DFT results

harmonic transition-state theory on RPBE//rev-vdW-DF2 gives the reaction Mo((CH3)3CN)2(N(CH3)2)2* → Mo((CH3)3CN)(N(CH3)2)2* + (CH3)3CN* on Mo(110) precovered with 4.6 H per nm² (A = 1.75 nm²) (remark: may be too fast, as any rise to the separated fragments isn't counted) a lg(k_fwd/s⁻¹) at 200 °C of 10.0, a lg(k_fwd/s⁻¹) at 300 °C of 10.6, a lg(k_fwd/s⁻¹) at 400 °C of 11.0 and a log10 γ (reaction probability per gas-phase collision with the surface, no blocking by the layer, 300 °C) of -10.3. collision theory for hard spheres 5 Å across predicts that the gas-phase oxidative addition RhCp(CO) + SiH4 → RhH(SiH3)Cp(CO) (remark: not checked against measurements; no saddle was found, and the real rate may be far lower; may be far slower at low pressure) has an upper bound on log10(k_∞/cm³ molecule⁻¹ s⁻¹) at 100 °C of -9.4, an upper bound on log10(k_∞/cm³ molecule⁻¹ s⁻¹) at 200 °C of -9.3, an upper bound on log10(k_∞/cm³ molecule⁻¹ s⁻¹) at 300 °C of -9.3 and an upper bound on log10(k_∞/cm³ molecule⁻¹ s⁻¹) at 400 °C of -9.2. HSE06 ΔSCF on r2SCAN+rVV10 geometries predicts that a C atom (in C4H10AlO4; bonded to 3 H and C; one of 2 alike) of the adsorbed product of the step O-AlMe(OiPr)* + O3 → O-AlMe(OCMe2-OOOH)* (earlier: AlMe2(OiPr) monomer binds at O-H and loses Me as CH4) on α-cristobalite SiO2(101) surface with 4.9 single silanol groups per nm² (coverage = 0.61/nm2) (remark: not checked against measurements; the product may have lower forms) has a C 1s binding energy shift relative to C bonded to 3 H and C in gas-phase AlMe2(OiPr) of 0.05 eV. spin-polarized r2SCAN+rVV10 on geometries relaxed without spin gives a wurtzite Zn0.67Mg0.33O(0001) film sandwiched between Ti-terminated TiN(111) electrodes under short-circuit conditions (8 cation layers thick, ordered alloy with zigzag minority-cation chains, rock-salt TiN strained to match the film, single domain) (remark: the same calculation in HSE06 missed its lab check; the electrode is strained by up to 6.1%; an interface reacted; carriers spilled into the film in r2SCAN+rVV10, so barriers and fields reflect a pinned band edge, not the interface) an E_C − E_F at the interface that the polarisation points away from of -1.21 eV, a φ_Bn at the interface where P points from the film into the electrode of 0.39 eV, an E_F − E_V at the interface that the polarisation points away from of 3.33 eV and a φ_Bp at the interface where P points from the film into the electrode of 1.72 eV.